Calculated properties

r²SCAN+rVV10 run on (100) 180° domain wall in orthorhombic Pca21 ZrO2, with the tetragonal pattern reversed and the polar layers in register, at -1% biaxial strain across the polar axis (remark: not checked against measurements) finished: domain wall energy density = 190 mJ/m², Eb for moving the whole wall by one step via oxygen crossing the cation plane = 30.0 mJ/m², field that removes the barrier for the whole wall to move at 0 K (with oxygen crossing the cation plane) = 3.2 MV/cm, change in P across the wall, with O moving through the cation plane = 130.8 μC cm⁻², excess thickness due to the domain wall = -5 pm
LDA on r²SCAN+rVV10 geometries run on (010) 180° domain wall in orthorhombic Pca21 HfO2, with the tetragonal pattern reversed and the polar layers in register, which is locally Pbca, strained across the polar axis by 0% along a and +1.5% along b (remark: not checked against measurements) finished: domain wall energy density = -25.4 mJ/m², Eb for moving the whole wall by one step via oxygen crossing the cation plane = 257.4 mJ/m²